Computed values

With r2SCAN ΔSCF, we obtain for a hydrogen–hydrogen defect pair (H_i–H_i) in h-BN (space group P6_3/mmc) (at the measured lattice, charge 0, atom: N with 3 B at 1.45 Å, 2.4 Å from the defect) (remark: such values missed their lab check) an EB(N 1s) − EB(N 1s, perfect crystal) of -0.05 eV, a N 1s BE shift due to initial-state effects, relative to the perfect lattice of -0.03 eV and a final-state contribution to the N 1s core-level shift relative to the perfect crystal of -0.02 eV.
Calculations on a Zn atom (bonded to 4 O; 2.92 Å from the defect) at an O vacancy (charge 0; the missing O was bonded to 1 In, 1 Ga and 2 Zn; nearest metals Ga at 1.7 Å, In at 1.8 Å, Zn at 1.9 Å, Zn at 2.8 Å and Zn at 2.9 Å) in amorphous oxide with a metal composition of In:Ga:Zn = 5:1:6 with HSE06 on r2SCAN geometries (remark: such values missed their lab check; a learned potential made the glass) yield an electric quadrupole interaction constant C_Q(⁶⁷Zn) of 23.0 MHz.
With r2SCAN, we obtain for Ga-I (cell edges ordered a < c < b) a lattice parameter along the a axis of 4.471 Å, a b of 7.592 Å and a unit cell dimension c of 4.524 Å. In the lab, it shows a = 4.52 Å (A11, 293 K, on the paper's own axes).
Calculations on a C atom (bonded to H, 2 C and Mg; one of 4 alike) of intact adsorbed MgCp2 on bare Si(100) slab with p(2×2) dimer buckling (adsorbed at an areal density of 0.85/nm²) with r2SCAN ΔSCF on r2SCAN+rVV10 geometries (remark: not checked against measurements; partly dissociated, with a bond stretched by over 18%; less sure, as electrons probably drifted into a level that the hole pulls down) yield a C 1s BE shift from Cp2Mg vapor (reference atom: C bonded to H, 2 C and Mg) of -0.17 eV and a final-state (screening) part of the C 1s shift (relative to C bonded to H, 2 C and Mg in gaseous MgCp2) of -2.18 eV.
Calculations on dichlorobis(cyclopentadienyl)hafnium adsorbed on a full inhibitor layer of acetic acid (bound by AcOH + OH* → C2H3O2* + H2O; 6.7 per nm²) on a-HfO2 with an OH site density of 6.7 sites/nm² (1.19 nm² surface unit cell) with transition-state theory on r2SCAN+rVV10 (remark: not checked against measurements; one patch of a glass that a learned potential made; with estimated vibrations) yield an Arrhenius parameter Ea of molecular desorption at 250 °C of 0.81 eV, a log10 of the prefactor of molecular desorption in s⁻¹ at 250 °C of 17.6, a log10 of the rate coefficient for molecular desorption in s⁻¹ at 150 °C of 8.0, a log10 of the rate coefficient for molecular desorption in s⁻¹ at 250 °C of 9.9 and a log10 of the rate coefficient for molecular desorption in s⁻¹ at 350 °C of 11.1.
Calculations on the etch step *Ti + *OH + HBr(g) → *Ti-Br + H2O(g) (HBr turning OH into H2O; once the site has reacted with 1 HBr) on bare (101) surface of anatase TiO2 (1.16 nm² supercell) with RPBE//r2SCAN+rVV10 (remark: not checked against measurements; the barrier may be largely the molecule's release from another site) yield a barrier height ΔE‡ above the adsorbed pre-reaction complex of 0.51 eV, a transition state energy ETS referenced to the free reactants of 0.40 eV, a reverse barrier from the adsorbed products of 0.49 eV and an overall energy barrier (largest increase from any state to a subsequent one, including desorption) of 0.51 eV.
With rev-vdW-DF2, we obtain for Ir(acac)(CO) adsorbed on Si-terminated IrSi(011) (axes b < a < c) (acac: acetylacetonate) a shortest adsorbate-to-substrate Ir–Si bond distance of 2.38 Å, a d_min(Ir_ads-Ir_surf) of 2.72 Å, a shortest adsorbate-to-substrate C–Ir bond distance of 2.26 Å, a shortest adsorbate-to-substrate C–Si bond distance of 2.42 Å, a shortest adsorbate-to-substrate O–Si bond distance of 1.68 Å and a longest carbon-carbon bond length in the adsorbate of 1.53 Å.
Calculations on Rh(cyclo[CH2CHCHCHCHCH])(MeCp) adsorbed on Rh(211) with rev-vdW-DF2 (remark: a bond is so stretched that an adsorbate may be little more than its pieces) yield a q_Bader(ads) of -0.24 e, an adsorption-induced work function change at a coverage of one adsorbate per 1.78 nm² of -0.92 eV and a highest harmonic vibrational frequency of the adsorbate of 3105 1/cm.
Calculations on the reaction AlCpCl2* → AlCl2* + (Cp)* on Al/Rh-terminated RhAl(110) with harmonic transition-state theory on RPBE//rev-vdW-DF2 yield a log10 of the rate constant of the forward reaction in s⁻¹ at 200 °C of 11.4, a log10 of the rate constant of the forward reaction in s⁻¹ at 300 °C of 11.7, a log10 of the rate constant of the forward reaction in s⁻¹ at 400 °C of 12.0, a log10 kb (s⁻¹ per site, unit coverages) at 300 °C of 8.5 and a log10 of the reaction probability per gas-surface collision at 300 °C of -0.1.
With ωB97M-V//ωB97X-D3(BJ), we obtain for the reaction GeH(NH2)(g) → Ge(NH2)(g) + H(g) (remark: not checked against measurements) a BDE(0 K) of 2.92 eV.
With PBE0-D3(BJ), we obtain for the gas-phase reaction InMe3 + H2O → InMe2(OH) + CH4 (remark: not checked against measurements) a molar enthalpy of reaction, Δ_rH_m, at 298 K of -66.1 kJ mol⁻¹ and a reaction entropy change at 298 K, 1 bar of -9 J/(mol K).
Calculations on Ce-doped t-HfO2 (P42/nmc, 37.5% Ce on cation sites) (relaxed lattice parameters and positions (zero stress), one Hf20Ce12O64 SQS, no configurational averaging) with r2SCAN (remark: the tetragonal cell is distorted, and is tetragonal only on average) yield a short lattice constant of the pseudocubic cell of 5.209 Å, an intermediate axis length of the pseudocubic unit cell of 5.233 Å and a longest edge of the pseudocubic cell of 5.322 Å.